According to r2SCAN+rVV10, a Si atom (in a molecule with no bond to the surface; bonded to 3 H and N) of intact adsorbed SiH3(NiPr2) on amorphous Al2O3 with 7.2 OH per nm² (coverage 0.90 per nm²) (remark: one small patch, and a learned potential made the glass; the surface is metastable, as it has a lower form) has a length of the shortest silicon–hydrogen bond of 1.48 angstrom, a Si-H bond length (max) of 1.49 angstrom, an internuclear distance of the silicon-nitrogen bond of 1.75 angstrom and a height h above the top non-H atom of the adsorbate-free slab of 0.8 angstrom.
According to r2SCAN+rVV10, a Si atom (in H8NSi3; bonded to 3 H and N, and to Cu of the surface) of reacted trisilylamine (split into H8NSi3 (on Cu) and H (on Cu)) on bare Cu(100) surface (areal coverage of 0.99 per square nanometer) (remark: other products may be lower) has a length of the shortest silicon–hydrogen bond of 1.48 angstrom, a Si-H bond length (max) of 1.54 angstrom, an internuclear distance of the silicon-nitrogen bond of 1.74 angstrom, a Si(adsorbate)-Cu(surface) bond distance of 2.79 angstrom and a height h above the top non-H atom of the adsorbate-free slab of 2.6 angstrom.